DFT results

Q: What does r²SCAN+rVV10 give for an N atom (bonded to 2 C and Ta; one of 4 alike) of intact adsorbed Ta(NMe2)5 on amorphous HfO<sub>2</sub> with a surface OH density of 6.7 nm⁻² (adsorbed at an areal density of 0.84/nm²) (remark: one small patch, and a learned potential made the glass; a bond of the surface opens)?
A: The distance from N to its nearest bonded C neighbour is 1.45 Å, the longest N–C bond is 1.46 Å, the bond distance R(N–Ta) is 2.05 Å and the z − z(top heavy atom of the adsorbate-free surface) is 2.1 Å.

Q: What does PBEsol ΔSCF on r²SCAN geometries give for Se on Si's site next to Te on Si's site in diamond cubic Si in Fd-3m (charge +2, atom: Te with 3 Si at 2.58 Å, part of the defect) (remark: such values missed their lab check, which had only other elements; one k-point can split like atoms by about 0.3 eV)?
A: The ΔE<sub>B</sub>(Te 3d) relative to Te_Si (q = +2) is -0.69 eV.

Task: estimate the r²SCAN+rVV10 result for wurtzite GaN with Mg on 16.7% of the cation sites and Ti on 16.7% of the cation sites ((0001) film at -2% biaxial strain, one quasi-random Ga32Mg8Ti8N48 cell, uniform polarization reversal through the layered hexagonal structure).
Answer: mean anion–cation relative displacement 1.324 Å and Z* of an anion averaged over its travel -2.92 e

Task: estimate the r²SCAN result for an In atom (bonded to 5 O; to 6 O without the defect; 3.72 Å from the defect) at interstitial H (charge -1; as H on metal; nearest metals Zn at 1.6 Å, In at 1.9 Å, Ga at 2.5 Å, Ga at 3.0 Å and Ga at 3.4 Å) in amorphous indium gallium zinc oxide with an atomic ratio of In:Ga:Zn = 1:1:2 (remark: such values missed their lab check, which had only other elements; a learned potential made the glass; usually not the lowest form at this charge; includes a lasting rearrangement of the glass).
Answer: ¹¹⁵In C_Q -236 MHz and quadrupolar asymmetry parameter η<sub>Q</sub> 0.88

Q: What does r²SCAN+rVV10 give for the reaction N2H4(g) → N2H3* + H* (dissociative adsorption; N2H3 goes to the In atom and H to the N atom) at two bonded surface atoms (bare In and bare N) on clean (10-10)-oriented InN surface (in-plane supercell area 1.61 nm²)?
A: The QTAIM (Bader) charge of the reacting In atom at the transition state is 1.55 e and the QTAIM (Bader) charge of the reacting H atom at the transition state is 0.49 e.

Q: What does RPBE ΔSCF on r²SCAN+rVV10 geometries give for a surface N atom (bonded to 4 Ta, and to Al of the adsorbate; 0.2 Å above the adsorbate-free surface's top heavy atom) beside intact adsorbed AlMe2Cl on bare, distorted (100) surface of cubic TaN (adsorbed at an areal density of 0.65/nm²) (remark: its lab check passed, but had no case like this; the thin slab distorts; the surface is metastable, as it has a lower form; the slab is probably too thin, so it may be 0.4 eV off)?
A: The N 1s binding energy (referenced to the Fermi level, calibrated to one measured line) is 397.82 eV and the N 1s core-level shift with respect to the substrate line is -0.63 eV.

Q: What does TASK give for an N vacancy near the SiO<sub>2</sub>/GaN interface, polar faces of GaN (depth 3.2 Å in GaN, interface 2 = N-polar (000-1) GaN meeting SiO<sub>2</sub>, 4 Ga nearest neighbours) (remark: one site in one model; not converged with the cell's size; the same calculation in HSE06 missed its lab check)?
A: The effective U for charge state +2 is 0.07 eV and the effective U for charge state +1 is 2.05 eV.

Q: What does HSE06 on r²SCAN geometries give for an O atom (bonded to 3 Ga; 3.33 Å from the defect) at an O vacancy (charge +2; the missing O was bonded to 2 Ga and 2 Zn; nearest metals Ga at 2.1 Å, Zn at 2.2 Å, Ga at 2.4 Å, Ga at 3.5 Å and Zn at 3.5 Å) in amorphous Ga-Zn oxide (Ga:Zn = 2:1) (remark: such values missed their lab check; a learned potential made the glass; includes a lasting rearrangement of the glass)?
A: The ¹⁷O quadrupole coupling constant (C_Q) is 6.00 MHz.